K₂MgSiS₄ [I4̄2m, No. 121]
functional: HSE06
calculated E_g^dir: 4.89 eV

Cs₁₀Ni₂O₄Te₃ [Pmmm, No. 47]
functional: GGA-PBE
calculated E_g^dir: 0.38 eV

Na₃ScO₂(N₃)₂ [R3̄m, No. 166]
functional: r²SCANh
calculated E_g^dir: 5.06 eV
density ρ: 2.60 g/cm^3
E_hull (compound itself excluded from the hull): 42 meV/atom

AgGa₅Te₈ [P4̄2m, No. 111]
functional: HSE06
calculated E_g^dir: 1.08 eV

SnF3 [Fm-3m]
functional: HSE06
calculated E_g^dir: 4.69 eV

RbFeS₂ [C2/c, No. 15]
functional: r²SCAN+rVV10
calculated E_g^dir: 1.48 eV

ZnWO4 [P6422]
functional: GGA-PBE
calculated E_g^dir: 4.59 eV

BaYCuFeO₅ [P4mm, No. 99]
functional: r²SCAN+U
calculated E_g^dir: 1.27 eV

HP-KB₃O₅ [C2/c, No. 15]
functional: r²SCAN+rVV10
calculated E_g^dir: 6.66 eV

Li8SnO6 [R-3]
functional: HSE06
calculated E_g^dir: 5.96 eV

Na₅Mn₄Fe₂Sb₆ [P1, No. 1]
functional: r²SCAN
calculated E_g^dir: 0.55 eV

Rb₂CuFeCl₆ [Fm3̄m, No. 225]
functional: r²SCAN+U+rVV10
calculated E_g^dir: 0.60 eV

MgBe5N4 [P2/m]
functional: GGA-PBE
calculated E_g^dir: 3.48 eV

Li₂TiTe₃ [C2/m, No. 12]
functional: HSE06
calculated E_g^dir: 0.74 eV

LiAlTe2 [Pna21]
functional: HSE06
calculated E_g^dir: 3.28 eV

Be2As2O7 [Cm]
functional: HSE06
calculated E_g^dir: 4.73 eV